First-principles data

With r2SCAN, we obtain for AgCuHgGeS4 in I-4 a volumetric mass density of 5.55 g/cc, a decomposition energy ΔE_d (compound minus competing phases) of 6 meV per atom and a cohesive energy (E_coh) of 3.18 eV/atom.
With r2SCAN, we obtain for a S interstitial defect in Ca2Ga3 in Fdd2 a V(host + one S atom) − V(host) of 29.4 Å^3 and a net cell magnetic moment change ΔM for one added S atom of 0.00 μB.
Calculations on Pd5TlAs in P4/mmm with r2SCAN yield a heat of formation of -0.38 eV/atom.
With r2SCAN, we obtain for Ti3SnN in Pm-3m a magnetic moment of 0.58 μB/atom.
Calculations on PuAgIn in P-6m2 with r2SCAN yield a heat of formation of -0.34 eV/atom.
With r2SCAN, we obtain for the (100) surface of HfNi4Pd in F-43m a surface formation energy of 2.41 J/m^2.
With the study of doping limits (r²SCAN+rVV10, against HSE06's band edges), we obtain for Cu2MgSiSe4 in Pmn21 an upper limit of the Fermi level under n-type doping, measured down from the CBM of 1.38 eV and a Fermi-level limit for hole doping, measured upward from the top of the valence band of 0.01 eV.
Calculations on Zn3TeS2 in Cc with r²SCAN+rVV10 yield a compression modulus of 69 GPa.
Calculations on a neutral Ag vacancy in AgSbSe in Pnma (Ag-rich conditions) with r2SCAN yield a defect formation energy of 0.16 eV.
Calculations on Sr3BiO6 in R-3 with r2SCAN (remark: with most of the surface rearranged) yield an elongation of the equilibrium morphology of 1, a flatness of the crystal's equilibrium form of 1.01, an area fraction of the dominant facet family in the Wulff shape of 37 %, an average surface energy of the equilibrium crystal shape of 0.547 J/m^2, a 5 nm particle formation energy of -2.103 eV/atom and a Wulff shape sphericity Ψ of 0.94.
With r²SCAN+rVV10, we obtain for Sc4Ir7Ga6 in Im-3m a magnetic moment of 0.00 μB/atom.
With PBEsol against the same structure relaxed again, we obtain for L12 TiAl3 in Pm-3m (compare: structure) a ΔE (PBEsol) with respect to the trial's reported lower-lying structure of 35 meV per atom.
With HSE06, we obtain for post-perovskite CaPtO3 a calculated direct gap E_g^dir of 3.27 eV, a volumetric mass density of 8.29 g/cc and a decomposition energy ΔE_d (compound minus competing phases) of 12 meV per atom.
With r2SCAN, we obtain for Chevrel phase InMo6Se8 in R-3 a magnetic moment of 0.00 μB/atom.
With r2SCAN, we obtain for a (111) slab of Sr2Rh in Fm-3m a r²SCAN adsorption energy of H of -0.88 eV, a DFT-r2SCAN CO adsorption energy of -2.62 eV and a difference in adsorption energy (H minus CO) at the r2SCAN level of 1.74 eV.
Calculations on Tl5CeS4 in C2/m with r2SCAN yield a maximum local magnetic moment of 0.94 μB, a saturation magnetization of 0.00 T and an energy advantage of parallel spin alignment over the best alternative arrangement of -1 meV per magnetic atom.
With PBEsol+DMFT at 600 K, we obtain for MgFeSiO4 in Pnma (double counting: following, kelvin: 600) a share of the density of states projected onto magnetic ions at the poorer gap edge in dynamical mean-field theory (0 if there is no gap or a wide band sets it) of 0.00 %.
With r2SCAN, we obtain for Ba2Zn2(PO4)2(TeO3) in P21/c a heat of formation of -2.42 eV/atom.
With r2SCAN, we obtain for Nd2Ni11BeGe8 in Amm2 (spin-restricted) a heat of formation of -0.41 eV/atom.
With r²SCAN+rVV10, we obtain for Zn4TeSe3 in R3m a volumetric mass density of 5.46 g/cc, a decomposition energy ΔE_d (compound minus competing phases) of 23 meV per atom and a cohesive energy (E_coh) of 2.90 eV/atom.
With RPBE, we obtain for a (112) slab of CoNi6Al in P4/mmm a N adsorption energy (RPBE) of -0.05 eV.
With r²SCAN+rVV10, we obtain for the (0001) surface of DyHCl2 in P63/mmc (remark: 4f levels left out) an electron affinity at the semilocal level of 2.73 eV and an ionization energy (IE) calculated with a semilocal XC functional of 7.43 eV.
Calculations on Ag2MgGeSe4 in I-4 with r2SCAN yield a r2SCAN high-frequency relative permittivity of 7.15.
Calculations on Ga4SnSb2Te in I-42m with r²SCAN+rVV10 yield a compression modulus of 51 GPa.
With r2SCAN, we obtain for SrGe4O9 in P321 a compression modulus of 100 GPa.
With HSE06, we obtain for Ca3Hg2Se5 in I-4m2 a calculated direct gap E_g^dir of 1.52 eV.
With RPBE, we obtain for a (001) slab of BaCu3O4 in Cmmm (remark: on (001), next to Cu and O) a RPBE dissociative adsorption energy of H2 (adjacent fragments) of 0.37 eV.
With r2SCAN, we obtain for a (210) slab of double perovskite Ba2MgMoO6 a surface formation energy of 1.18 J/m^2.
With r2SCAN, we obtain for Sr2CuO2Cl in R-3m a volumetric mass density of 3.99 g/cc, a decomposition energy ΔE_d (compound minus competing phases) of -1 meV per atom and a cohesive energy (E_coh) of 4.80 eV/atom.
Calculations on germanium dissolved at low concentration in Nb2C in P-3m1 with r2SCAN yield an enthalpy of dissolution per Ge atom of 2.29 eV, a Ge solution enthalpy at saturation of 3.65 eV and a Ge-induced volume change per dopant atom of 12.0 Å^3.
With r²SCAN+rVV10, we obtain for CuMg2AlTe4 in Pmn21 an average volume per atom of 30.2 Å³ per atom.
With HSE06, we obtain for SrSiF6 in R-3m a calculated band gap E_g of 10.19 eV.